{"compound": "P42/mnm MgF2(110) on Pnma Ca3SiO(001)", "method": "r2SCAN+rVV10 with HSE06 band edges", "VBM of MgF₂ relative to Ca₃SiO [eV]": -8.18, "CBM of MgF₂ relative to Ca₃SiO [eV]": 0.90}
{"compound": "interface between Cr(110) and V₂C(110)", "method": "r2SCAN+rVV10", "reversible work per unit area to separate the interface into two free surfaces [J m⁻²]": 3.90, "work of adhesion Wad (at most 2γ_metal) [J m⁻²]": 3.90, "wetting angle θ [deg]": 76, "interface distance d_int [angstrom]": 1.75}
{"compound": "In0.0625Ga0.9375As0.75Sb0.25/GaAs on GaAs(001)", "method": "HSE06 + spin-orbit coupling", "CBM of GaAs relative to In₀.₀₆₂₅Ga₀.₉₃₇₅As₀.₇₅Sb₀.₂₅ [eV]": 0.027, "VBM of In₀.₀₆₂₅Ga₀.₉₃₇₅As₀.₇₅Sb₀.₂₅ relative to GaAs [eV]": 0.415, "computed bandgap of In₀.₀₆₂₅Ga₀.₉₃₇₅As₀.₇₅Sb₀.₂₅ [eV]": 0.862, "computed bandgap of GaAs [eV]": 1.304}
{"compound": "K₂O(111) on an InSbS₃(001) substrate", "method": "r2SCAN+rVV10 with HSE06 band edges", "VBM of K₂O relative to InSbS₃ [eV]": 1.61, "CBM of K₂O relative to InSbS₃ [eV]": 2.67}
{"compound": "MgAl₂Se₄(0001) on an InGaO₃(0001) substrate", "method": "r2SCAN+rVV10 with HSE06 band edges", "VBM of MgAl₂Se₄ relative to InGaO₃ [eV]": 2.45, "CBM of MgAl₂Se₄ relative to InGaO₃ [eV]": 1.11}
{"compound": "VS₄(010) contacted by Al(110)", "method": "r2SCAN+rVV10 with HSE06 band edges", "remark": "this method failed a lab check: a barrier's change between two metals on one substrate", "n-type Schottky barrier height [eV]": 1.00, "p-type Schottky barrier height [eV]": 0.56}
{"compound": "In₀.₁₂₅Al₀.₃₁₂₅Ga₀.₅₆₂₅N/In₀.₁₈₇₅Al₀.₈₁₂₅N heterojunction, pseudomorphic on GaN(10−10)", "method": "HSE06 + spin-orbit coupling", "CBM of In₀.₁₈₇₅Al₀.₈₁₂₅N relative to In₀.₁₂₅Al₀.₃₁₂₅Ga₀.₅₆₂₅N [eV]": 0.216, "computed bandgap of In₀.₁₂₅Al₀.₃₁₂₅Ga₀.₅₆₂₅N [eV]": 3.237, "computed bandgap of In₀.₁₈₇₅Al₀.₈₁₂₅N [eV]": 3.589}
{"compound": "SrGe on BP(001)", "method": "r2SCAN with HSE06 band edges", "remark": "this method failed its lab check", "n-type Schottky barrier height [eV]": 1.20, "p-type Schottky barrier height [eV]": 0.75}